| formula | symmetry | functional | result |
|---|---|---|---|
| Ni4Cu7Ga | P6_3, no. 173 | r²SCAN | volume 11.2 Å^3/atom |
| AgOsO3 | F-43m, no. 216 | r²SCAN | energy relative to the most stable decomposition products 36 meV per atom; density of states at the Fermi energy 0.22 per eV per atom |